Q: What does BLYP give for AlInGaB3N3P3 (P3) (remark: doubtful: it includes the strain energy of another functional's geometry)?
A: The energy of mixing from Al2GaB3N3P3 and In2GaB3N3P3 in the P31m structure is -6.342 meV/atom.